Simulation summary

| compound | symmetry | case | functional | remark | result |
|---|---|---|---|---|---|
| rhombohedral YOF | R-3m | K(Y) center | r²SCAN with HSE06 band edges | the carriers may be the host's own; a charge may not be stable; a further charge may be stable | highest stable charge state 2 e |
| WC | P-6m2 | bound B–vacancy pair, with the vacancy on the W site,, B in 2-fold C coordination | r2SCAN | rough, from a coarse k-mesh | relaxation volume 0.4 Å³ |
| α-cristobalite SiO2(101) surface with 4.9 single silanol groups per nm² | - | band of the O-H stretch of weakly hydrogen-bonded OH bonded to Ru and Si (one mode per cell) at the reacting site after the step O-H* + Ru(EtCp)(dmpd) → O-Ru(dmpd)* + EtCpH (dmpd = 2,4-dimethylpentadienyl), A_cell = 1.6 nm² | rev-vdW-DF2 | not checked against measurements; the product may have lower forms | IR intensity per cell from the dynamic dipole normal to the surface 5.5 km/mol |
| O2 adsorbed on GaN(10-10), with one NH2 on each top Ga and one H on each top N | - | coverage 1.01 per nm², intact | r²SCAN+rVV10 | - | net Bader charge of the adsorbate -0.03 e; VL shift upon adsorption 0.01 eV; unsigned net spin moment of the adsorbate by Hirshfeld population analysis 1.96 Bohr magnetons |
| 3C-SiC | F-43m | Mg on Si's site, net spin 1 μB at charge -1 and 0 μB at charge -2 | DD-r²SCAN | from an extrapolated curve; such barriers missed their lab check, and real ones can be far lower | classical barrier to hole trapping by the defect in charge state -2, from configuration-coordinate curves 0.88 eV |
| Ta2AlC | P63/mmc | Ir interstitial migration | r2SCAN | - | μ(Ir) at the transition state 0 Bohr magnetons; relaxation volume at the saddle point 14.0 Å³; nearest iridium-aluminum distance at the transition state 2.31 Å; nearest iridium-tantalum distance at the transition state 2.55 Å |
| complex of one oxygen vacancy and 2 hydrogen atoms near the interface of amorphous Al2O3 on single-layer WSe2 | - | 1.7 Å into the a-Al2O3 from interface 1 | r²SCAN+rVV10 | one site in one model; shallow levels aren't counted; includes a wider rearrangement of the stack | stable charge q (EF at the ML WSe2 VBM) 2 e; stable defect charge at EC − EF = 0 in 1L WSe2 0.00 e |
| ferroelectric LiNbO3 | - | Ar(i) center | HSE06 | the carriers may be the host's own; a lower state may be missing; a less sure level; a charge may not be stable; the host's gap is unsure; the guest may have taken a host atom's site; this method missed its lab check | ε(3+/4+) − Ev 1.41 eV; Ec − ε(3+/4+) 3.72 eV; ε(2+/3+) − Ev 1.62 eV; Ec − ε(2+/3+) 3.51 eV |
| the reaction NH3* + O* → NH2* + OH* on Ru(10-15) precovered with 8.9 O per nm² | - | 1.35 nm² cell | r²SCAN+rVV10//rev-vdW-DF2 | not checked against measurements; the layer rearranges into a higher form than its reference, and a lower one may exist; the search may have missed a lower arrangement of the layer | reaction energy with each species adsorbed separately 0.21 eV |
| amorphous In-Zn mixed oxide with a molar In-to-Zn ratio of 1:5 | - | Zn atom (bonded to 4 O; 3.77 Å from the defect) at an O vacancy holding two H (charge 0; as two H on metals; the missing O was bonded to 2 In and 2 Zn; nearest metals Zn at 2.1 Å, Zn at 2.1 Å, In at 2.2 Å, In at 2.8 Å and Zn at 3.2 Å) | r2SCAN | not checked against measurements; a learned potential made the glass; with the core hole its sign may differ | Zn 1s BE shift (initial state only) vs. mean Zn BE of the defect-free film -0.43 eV; change in the atom's initial-state Zn 1s binding energy on introducing the defect -0.12 eV |
| CH2CHCH2-precovered Ir(111) (2.9 CH2CHCH2 per nm²) with adsorbed CH3 | - | lateral cell area: 1.03 nm² | optB88-vdW//rev-vdW-DF2 | the same calculation in rev-vdW-DF2 missed its lab check on clean surfaces | Ead (negative = bound) -2.02 eV; weakening of adsorption relative to the clean surface (positive if weaker) 0.18 eV |
| dissociation of adsorbed Rh(CH2CHCH2)(CO)2 into adsorbed Rh(CH2CHCH)(CO)2 and H on Rh(100) | - | - | RPBE//rev-vdW-DF2 | it probably has a faster way to split | barrier height from the adsorbed reactant to the transition state 0.38 eV; saddle-point energy with respect to the gaseous reactant -1.34 eV |
| cubic BN (F-43m) with Sn/(Sn+B) = 3.12% (2.7×10²¹ cm⁻³) | - | neutral dopants on a regular lattice, r2SCAN cell of the dopant-free crystal, SOC off | r2SCAN | not checked against measurements | EF − EC (undoped host with the same number of electrons in jellium) 0.743 eV |
| Hf_Ti in a-TiSi | - | mean across local environments, one per site | RPBE on r²SCAN geometries | not checked against measurements; a learned potential made the glass | substitutional energy with respect to bulk hafnium and bulk titanium 0.05 eV |
| bare monoclinic WO3(001) substrate | - | ordered monolayer of the phosphonic acid C7H9O3P (R-PO(OH)2 → RPO3H* + H*, R = benzyl, H* on a surface anion), molecular coverage 1.84 nm⁻², 1 per periodic cell | r²SCAN+rVV10 on rev-vdW-DF2 geometries | not checked against measurements; protons moved, so the layer isn't quite the equation's product | ΔE_rxn per molecule (vs uncoated surface + gas, negative if favourable) -2.41 eV |
| bixbyite Dy2O3 | - | Sb(Dy) center, site 8a, first shell 6 × O at 2.28 Å on average, in the dopant's best-case growth limit, with Sb at 0 eV and Dy at -5.45 eV versus their elemental reference phases | r²SCAN with HSE06 band edges | the guest's 4f shell is frozen; not checked against measurements | formation energy in the +1 charge state with the Fermi level at the valence band maximum -1.24 eV; formation energy in the 0 charge state with the Fermi level at the valence band maximum 1.54 eV; defect formation energy with EF halfway between the VBM and CBM 0.67 eV |
| NH2/NH-terminated β-Si3N4(0001) (6.0 and 6.0 nm⁻², respectively) | - | reaction N-H* + AlMe2Cl → N-AlMe2* + HCl (first ligand exchange), lateral cell size 1.50 nm² | r²SCAN+rVV10 | this method missed its lab check on barriers; the saddle may be that of another motion | activation energy Ea measured from the adsorbed state 1.81 eV; ETS relative to the separated reactants 0.00 eV; activation energy of the back reaction from an intermediate 0.28 eV; maximum rise in energy from any state to a later one on the full reaction and desorption profile 2.04 eV |
| monoclinic HfO2(010) between TiN(001) electrodes | - | N atom (bonded to 6 Ti at 2.08 to 2.20 Å; 3.0 Å from the defect's centre; 2.1 Å into the electrode from the electrode's outer plane) at an N vacancy (4.2 Å into the electrode from the electrode's outer plane) in a stack | r²SCAN ΔSCF | atoms' shifts narrowly missed their lab check; one small model of the interface; the stack has a lower, rebuilt form | N 1s core-electron binding energy (CEBE) from the Fermi level, with one-line calibration to experiment 397.18 eV; N 1s BE shift vs. the mean BE inside the defect-free electrode 0.15 eV |
| reaction of HF and H3O⁺ with GeH(OH)2-GeH3 in water breaking the Ge-Ge bond (cluster model of Ge) | - | extra explicit H2O: 3, etchant: 1 mol/L, preassociated, mechanism: associative, path: alternative to lowest found | ωB97M-V/SMD//B3LYP-D4 | this method missed its lab check; ωB97M-V's barriers for Ge and SiGe are far above those from measured etch rates | Gibbs energy of activation at 25 °C taken as the largest increase from the reactants or any preceding minimum 161.7 kJ/mol |
| MgO | - | substitutional vanadium on the Mg site, charge +1, spin 1, about D4h symmetry, nucleus: O with 1 V at 2.02 Å and 5 Mg at 2.13 to 2.21 Å, 2.02 Å from the atom with the most spin, mean of 4 alike | HSE06 | - | isotropic hyperfine interaction with the oxygen-17 nucleus 1.45 MHz; ¹⁷O dipolar hyperfine coupling T (A∥ = a_iso + 2T) -2.33 MHz; net spin within the atom's Voronoi cell 0.015 electrons; p-projected spin magnetization within the atom's PAW sphere -0.001 electrons |
| V_Ga near the interface of an Al2O3 layer on the As-terminated In0.5Ga0.5As(001) surface | - | 2.4 Å into the In0.5Ga0.5As from interface 1, the upper As-terminated (001) face of In0.5Ga0.5As against Al2O3, site bonded to 4 As | HISS | one site in one model; the defect moves or rebonds away from this site; includes a wider rearrangement of the stack; not converged with the cell's size; a lower state of another sort isn't counted; the same calculation in HSE06 missed its lab check | U_eff = E(q+1) + E(q−1) − 2E(q) at q = 0 -1.25 eV |
| AlN | - | Hf(Al)-Ge(Al) associate, charge -2, atom: Ge with 3 N at 2.01 to 2.14 Å and 1 Hf at 2.47 Å, part of the defect | PBEsol ΔSCF on r²SCAN geometries | such values missed their lab check | Ge 2p XPS chemical shift vs. Ge on the Al site (q = +1) -3.55 eV |
| amorphous In-Ga-Zn oxide (In:Ga:Zn = 5:1:6) | - | Zn atom (bonded to 5 O at 2.05 to 2.35 Å), defect-free, quenched sample 7 | HSE06 on r²SCAN geometries | such values missed their lab check; a learned potential made the glass | C_Q (e²qQ/h) of ⁶⁷Zn -7.1 MHz |
| hydroxyl-covered β-Ga2O3(010) slab with 5.8 terminal and 5.8 bridging OH per nm² of surface | - | surface O atom (bonded to 2 Ga, and to Ti of the adsorbate; 1.6 Å below the adsorbate-free surface's top heavy atom) beside the adsorbed product of the step O-H* + Ti(NMe2)4 → O-Ti(NMe2)3* + HNMe2, areal coverage of 0.73 per square nanometer | PBEsol ΔSCF on r²SCAN+rVV10 geometries | its lab check passed, but had no case like this; the product may have lower forms | binding energy Eb of the oxygen 1s level with respect to the vacuum level of the surface without adsorbates (calibrated to one measured line) 535.08 eV; O 1s binding energy shift relative to the substrate peak -0.69 eV |
| amorphous In-Zn mixed oxide with a molar In-to-Zn ratio of 2:1 | - | O atom (neighbours Zn at 2.06 Å (which has 4 O), In at 2.17 Å (5 O), In at 2.18 Å (6 O), In at 2.18 Å (5 O); 3.25 Å from the defect) at an O vacancy (charge 0; the missing O was bonded to 3 In and 1 Zn; nearest metals In at 1.6 Å, Zn at 1.8 Å, In at 2.0 Å, In at 2.9 Å and In at 3.7 Å), spectral broadening 1 eV, measured ZnO peak used as the energy calibration standard | LAK with a full core hole on r²SCAN geometries | such values missed their lab check; a learned potential made the glass; includes a lasting rearrangement of the glass | X-ray absorption onset E_onset at the O K edge (0.25 Mb criterion) 531.47 eV; centre of gravity of the oxygen K-edge X-ray absorption spectrum over 528–548 eV 538.14 eV; O K-edge XAS peak position (1st of 2 peaks) 534.6 eV; O K-edge absorption peak energy (2nd of 2 peaks) 538.1 eV |
| C | Fd-3m | Al on C's site next to S on C's site, charge 0, spin 1/2, about Cs symmetry | HSE06 | - | combined contribution of all aluminum atoms to the net spin magnetisation 0.00 electrons; combined contribution of all carbon atoms to the net spin magnetisation 0.68 electrons; combined contribution of all sulfur atoms to the net spin magnetisation 0.32 electrons |
| Al3Hf | I4/mmm | D0_22 structure, 0.2 at.% excess Al | r²SCAN + dilute-defect thermodynamics | this method missed its lab check on diffusion in compounds | in-plane (⟂ c) effective diffusion activation energy at 300 °C, Al vacancy mechanism, including formation and migration terms 3.99 eV; in-plane (⟂ c) effective diffusion activation energy at 300 °C, Hf vacancy mechanism, including formation and migration terms 3.40 eV; Q_eff ⊥ c (300 °C, Al antisite-vacancy pair, formation + migration) 3.25 eV; Q_eff ⊥ c (300 °C, Hf antisite-vacancy pair, formation + migration) 7.21 eV; effective activation energy for divacancy-mediated diffusion in the basal plane at 300 °C (formation + migration) 4.27 eV; Q_eff (E_f + Em) for diffusion via Al interstitials, ⊥ c, 300 °C 1.57 eV |
| gas-phase dissociative electron attachment e⁻ + Co(CO)2(NO)(thf) → Co(CO)(NO)(thf)⁻ (as loosely held pieces) + CO | - | thf: tetrahydrofuran | B2GP-PLYP-D3(BJ)//ωB97X-D3(BJ) | not checked against measurements | thermodynamic threshold energy at 0 K 0.55 eV |
| InGaZnO4 | P2/m | H(i)-Vac(In) associate, cation-ordered structure, In site coordinated by 6 O, average distance 2.19 Å, total magnetic moment 2 μB for q = +2 and 1 μB for q = +1 | r2SCAN | the same atoms are lower as another defect; one vibration describes it poorly; one charge would lose its carrier to a band; from an extrapolated curve; such values missed their lab check | HR factor, q = +2, starting at the q = +1 geometry 42 |
| CH3Cl adsorbed on Al-terminated D023-ZrAl3(110) | - | - | optB88-vdW//rev-vdW-DF2 | the same calculation in rev-vdW-DF2 missed its lab check | Ead (negative = bound) -0.40 eV; reaction energy to form it from the gases CH4, HCl and H2 0.42 eV |
| hydroxylated m-HfO2(-111) with 2.3 terminal and 2.3 bridging OH groups per nm² | - | band of the bend of OH bonded to two Hf (the 3rd highest in wavenumber of 3 such; one mode per cell) at the reacting site after the step O-H* + HfCl4 → O-HfCl3* + HCl, A_cell = 1.3 nm² | rev-vdW-DF2 | such values missed their lab check in r2SCAN+rVV10; the product may have lower forms | wave number (harmonic) 763 cm-1 |
| monoclinic ZrO2 | - | Mg(Zr)-Cl(O) associate, charge -2, spin 1/2, on the O site with 3 Zr at a mean 2.09 Å, about C1 symmetry, nucleus: Zr with 7 O at 2.07 to 2.27 Å, 3.18 Å from the atom with the most spin | PBEsol on HSE06 geometries | hardly checked against measurements for such a metal; the orbital term is left out, and may be large; the isotropic part lacks core polarization | b(⁹¹Zr) (axial hf coupling, A∥ = a + 2b) -6.54 MHz |